DFT results

At the r2SCAN level, hexagonal lutetium hafnium boride LuHf2B6 (P6/mmm) shows an energy of formation of -0.99 eV/atom.

According to r2SCAN+U, Fr2KMnO4 (P21/m) has a volume of 22.2 Å³/atom.

At the r2SCAN level, rhombohedral thallium strontium iron oxide TlSrFe4O7 (R3m) shows a largest atomic moment of 3.56 μB, a magnetisation of 0.00 T and a lead of parallel spins over the best other order of -152 meV per magnetic atom.

At the r2SCAN level, cubic titanium germanide Ti3Ge (Pm-3m) shows a density of 5.62 g/cm³, a cohesive energy of 4.90 eV/atom and a states at Fermi level of 0.838 per eV per atom.